UFe₆O₁₂ in R3̄, rhombohedral was studied in DFT-r2SCAN, where its magnetic moment equals 0.00 μB per atom.
Within r²SCAN+rVV10, BiKSe$_2$ in R-3m is found to have a formation energy from the elements of -0.93 eV/atom.
Within r²SCAN+rVV10, tin carbide in P-3m1 is found to have a formation energy from the elements of 0.05 eV/atom.
Within DFT-r2SCAN, Al$_2$RhMn in P4/mmm is found to have a magnetic moment of 0.65 μB per atom.
Within DFT-r2SCAN, germanium(IV) fluoride in I-43m is found to have a formation energy from the elements of -2.53 eV/atom.
MgIn2Te4 in I-42m was studied in r²SCAN+rVV10, where its calculated E$_g$^dir equals 1.17 eV.
zirconium germanate in I4$_1$/a was studied in G0W0 from r²SCAN (with r²SCAN's spin-orbit coupling added), where its calculated minimum direct band gap (G0W0+SOC) equals 6.48 eV and its calculated difference between the direct and fundamental band gaps (G0W0+SOC) equals 0.16 eV.
Within DFT-r2SCAN, Ca$_2$BaO$_3$ in Pmma is found to have a mass density of 4.47 g cm⁻³ and a cohesive energy (E$_{coh}$) of 5.43 eV/atom.
Mn$_4$HgTe$_4$ in I4/mmm was studied in DFT-HSE06, where its largest local moment equals 4.45 μB, its J$_s$ equals 0.00 T and its energy gain of the FM state over the most stable alternative spin configuration equals -215 meV per magnetic atom.
Within r²SCAN+U, SrMnC$_2$O$_6$ in P2$_1$/c is found to have a volume of 12.2 Å³ per atom.
Within r²SCAN+DMFT at 600 K with a fixed double counting, paramagnetic, YFeSi in P4/nmm (double counting: fixed, bands: r2scan, kelvin: 600) is found to have an energy gap from paramagnetic DMFT of 0.0 eV, a mass enhancement m*/m from DFT+DMFT of 1.20, a Sommerfeld parameter γ per f.u. in dynamical mean-field theory (DMFT) of 6.9 mJ/(mol K²), a DMFT long-time local moment along one axis in the paramagnetic state, maximum over sites of 0.20 μB and a highest DMFT-calculated instantaneous local moment along the quantization axis of 1.65 μB.
Within r²SCAN+rVV10, CaGeO$_4$ in P2$_1$/c is found to have a formation energy from the elements of -2.08 eV/atom.